Simulation summary

With harmonic transition-state theory on r2SCAN+rVV10//rev-vdW-DF2, we obtain for the reaction HI* → H* + I* on Si-terminated PtSi(011) (axes b < a < c) precovered with 6.3 I per nm² (1.58 nm² cell) (remark: the same calculation in rev-vdW-DF2 missed its lab check on clean surfaces' barriers; the surface itself rearranges) a log₁₀ of the forward rate constant k<sub>f</sub> (s⁻¹) at 200 °C of 3.1, a log₁₀ of the forward rate constant k<sub>f</sub> (s⁻¹) at 300 °C of 4.5, a log₁₀ of the forward rate constant k<sub>f</sub> (s⁻¹) at 400 °C of 5.6, a common logarithm of the rate constant of the back reaction in s⁻¹ per site, at 300 °C and unit coverages of 6.2 and a log10(s<sub>r</sub>) at 300 °C, with s<sub>r</sub> the reactive sticking coefficient without blocking by the layer of -7.9.
With GGA-PBEsol, we obtain for a single Ag adatom at a B step (with a triangular microfacet) of Au(111) (remark: the same calculation in r2SCAN+rVV10 missed its lab check on barriers) a hopping activation energy on the upper side of the step, on the terrace of 0.084 eV, a step-edge diffusion barrier (hopping along the step's foot) of 0.302 eV, a step-down diffusion barrier via the hopping mechanism, relative to the upper-edge site of 0.325 eV, an additional step-edge barrier for hopping down, taken as descent saddle energy minus terrace saddle energy of 0.171 eV, an interlayer diffusion barrier by the exchange (push-out) mechanism, from the upper step edge of 0.398 eV and an ESB for descent by exchange (descent transition state relative to terrace transition state) of 0.244 eV.
Calculations on the reaction Co(tmeda)Cl2(g) + 1/2 Si2H6(g) → Co(s) + CH3N(CH3)CHCHN(CH3)CH3(g) + SiCl2(g) + 5/2 H2(g) (tmeda: tetramethylethylenediamine) with RPBE//rev-vdW-DF2 (remark: this method missed its lab check, putting depositions too far uphill) yield an E<sub>elec</sub>(products) − E<sub>elec</sub>(reactants) of 1.24 eV, a reaction Gibbs energy at 200 °C with all gaseous species at partial pressures of 1 bar of -1.09 eV, a reaction Gibbs energy at 300 °C with all gaseous species at partial pressures of 1 bar of -1.49 eV and a reaction Gibbs energy at 400 °C with all gaseous species at partial pressures of 1 bar of -1.90 eV.
With r²SCAN, we obtain for Fe diffusion in Cu (bulk) (remark: this method missed its lab check) an overall diffusion activation energy (migration plus any defect formation) of 1.94 eV.